Computed values

When Sc8IrGa2 (space group C2/m) is calculated with DFT (r2SCAN), the Sc 3d PDOS at EF (states/eV/Sc atom) is 0.49, the Ir 5d PDOS at EF (states/eV/Ir atom) is 0.099, the Ga 4s PDOS at EF (states/eV/Ga atom) is 0.010 and the Ga 4p PDOS at EF (states/eV/Ga atom) is 0.11. We ran DFT (r2SCAN) on CaCuN (space group Cmcm, orthorhombic) and found that its Bader volume averaged over Ca sites is 14.0 Å^3, its Bader volume averaged over Cu sites is 19.9 Å^3 and its Bader volume averaged over N sites is 17.2 Å^3.